Calculated properties

Within scalar-relativistic CCSD(T), an isolated pair of neutral Ga and Mo atoms (lowest electronic state found, head-on collision, by centre-of-mass energy) (remark: not checked against measurements) is found to have a distance of closest approach (at 1 eV) of 1.995 Å, a distance of closest approach (at 3 eV) of 1.840 Å, a distance of closest approach (at 10 eV) of 1.604 Å, a distance of closest approach (at 30 eV) of 1.362 Å, a distance of closest approach (at 100 eV) of 1.081 Å and a distance of closest approach (at 300 eV) of 0.836 Å. Interstitial Si in zinc-blende BP (space group F-43m) (charge +2) was studied in DFT (PBEsol) (remark: from a small supercell, whose images affect the defect strongly; the force constants are rough), where its stretching force constant between Si and B (the 4 nearest B) equals 7.8 eV/Å² and its stretching force constant between Si and P (the 6 nearest P) equals 6.2 eV/Å².